Simulation summary

When the dissociation of adsorbed CNH to adsorbed NH and C on the Al termination of γ-TiAl(110) is calculated with harmonic transition-state theory on optB88-vdW//rev-vdW-DF2 (remark: the same calculation in rev-vdW-DF2 missed its lab check on barriers), the log₁₀ of the forward rate constant kf (s⁻¹) at 200 °C is 6.9, the log₁₀ of the forward rate constant kf (s⁻¹) at 300 °C is 8.0, the log₁₀ of the forward rate constant kf (s⁻¹) at 400 °C is 8.7 and the log10 of the backward rate constant in site⁻¹ s⁻¹ at 300 °C and unit coverages is -1.8. When cyclo[C(CHCH2)CHCHCHCH](ads) + O(ads) → cyclo[C(CHCH)CHCHCHCH](ads) + OH(ads) on Mo(110) is calculated with harmonic transition-state theory on r2SCAN+rVV10//rev-vdW-DF2 (remark: the same calculation in rev-vdW-DF2 missed its lab check on barriers), the lg(kf/s⁻¹) at 200 °C, site-normalised, unit coverages is -0.6, the lg(kf/s⁻¹) at 300 °C, site-normalised, unit coverages is 1.7, the lg(kf/s⁻¹) at 400 °C, site-normalised, unit coverages is 3.4 and the log10 of the backward rate constant in site⁻¹ s⁻¹ at 300 °C and unit coverages is 7.6.